orthorhombic Fe2RuPd2Ni3 (Pmm2), +0.75% biaxial strain in the (010) plane / DFT (PBE) / net magnetic moment μ 1.2 μB per atom
rhombohedral Li2FeCoO4 (R-3m) / HSE06 hybrid DFT (remark: doubtful: the cells may be in different spin or electronic states, so their differences needn't come from the stated change) / net magnetic moment μ 0.1 μB per atom
rhombohedral CoNiTi2O6 (R3), +3.6% uniaxial strain along [0001] / HSE03 (remark: not the ground state) / net magnetic moment μ 0.5 μB per atom
Li2VF6 (P-3m1) / PBE+D3(BJ) / net magnetic moment μ 0.1 μB per atom
rhombohedral Co3Pd2Ni2 (R3m) / DFT-LDA / net magnetic moment μ 1.0 μB per atom
MgMnSe2 (P-4m2), at 0.5 GPa / r2SCANh / net magnetic moment μ 0.0 μB per atom
CaPdCoP2 (I-4m2) / DFT (PBE) / net magnetic moment μ 0.0 μB per atom
orthorhombic Cr2OTeCl2 (Pmm2) / rev-vdW-DF2 / net magnetic moment μ 1.1 μB per atom
monoclinic Mg3MnFeO5 (Cm) / r2SCAN meta-GGA / net magnetic moment μ 0.0 μB per atom
orthorhombic manganese (Mn) (Fmmm), at 20 GPa / DFT (PBE) / net magnetic moment μ 0.0 μB per atom
cubic V4Co3Ni5Sn4 (P-43m) / r2SCAN meta-GGA / net magnetic moment μ 0.8 μB per atom
rhombohedral bismuth ferrite (R3c), +3% biaxial strain in the (0001) plane / HSEsol / net magnetic moment μ 0.0 μB per atom [measured: BiFeO3 (perovskite): saturation moment per atom = 0.01 μB (in a saturating field, 5 K, weak ferromagnetism of canted antiferromagnet, epitaxial film, SQUID magnetometry)]
rhombohedral SmLa (R-3m), +1.5% uniaxial strain along [1-100], other dimensions held / DFT (PBE) / net magnetic moment μ 3.3 μB per atom
cubic perovskite thallium manganese fluoride / DFT (PBE) / net magnetic moment μ 0.0 μB per atom
orthorhombic FeAlF5 (Immm), +2.25% uniaxial strain along [010], other dimensions held / vdW-DF2 / net magnetic moment μ 0.6 μB per atom
monoclinic Na2Co2SeO6 (C2/m) / PBE+U / net magnetic moment μ 0.0 μB per atom